Simulation summary

Calculations on Nb3 S8 Ta1 [R3̄m, No. 166] with MACE-MPA-0 (machine-learned potential) (remark: doubtful: it includes the strain energy of another functional's geometry) yield an alloy formation enthalpy from the R3̄m parent compounds TaS₂ and NbS₂ of -5.445 meV per atom.